Simulation summary

- amorphous InGaZnO4 with a low mass density of 5.53 g cm⁻³, In atom (bonded to 4 O at 2.01 to 2.12 Å), non-defective cell, melt-quench realization 5: r²SCAN (remark: such values missed their lab check, which had only other elements; a learned potential made the glass) quadrupole coupling C_Q of ¹¹⁵In -276 MHz, field-gradient asymmetry η 0.63
- amorphous In-Zn-O with In:Zn = 1:1, In atom (bonded to 5 O; 3.89 Å from the defect) at an O vacancy (charge 0; the missing O was bonded to 1 In and 3 Zn; nearest metals Zn at 1.4 Å, Zn at 1.8 Å, Zn at 1.9 Å, In at 2.3 Å and Zn at 3.0 Å): HSE06 on r2SCAN geometries (remark: such values missed their lab check, which had only other elements; a learned potential made the glass) quadrupole coupling C_Q of ¹¹⁵In -333 MHz